compound; symmetry; functional; result
monoclinic Fr3HBrCl; #12; PET-MAD-S 1.6+D3(BJ) (machine-learned potential); bulk modulus 12 GPa
rhombohedral ordered YTe0.5S0.5; #160; PET-OMat-S (machine-learned potential); volume 25.0 Å³/atom
triclinic SrAgI6; #2; SOGGA; density of states within about 0.4 eV of the Fermi level 0.370 states/eV per atom
LiMgHgP; F-43m; HSE06 hybrid DFT; theoretical band gap 0.35 eV